Simulation summary

At the r2SCAN+rVV10 level, a surface Al atom (bonded to 7 Al, and to O and Mo of the adsorbate; 0.1 Å below the adsorbate-free surface's top heavy atom; one of 2 alike) beside reacted MoO2Cl2 (split into ClMo (on Al), 2 × O (on Al) and Cl (on Al)) on bare Al(111) surface (coverage 0.91 × 10¹⁴ cm⁻²) (remark: other products may be lower) shows a shortest bond length Al-Al of 2.71 Å, a longest bond length Al-Al of 2.89 Å, a bond length Al-O (to the adsorbate) of 1.92 Å and a bond length Al-Mo (to the adsorbate) of 2.47 Å.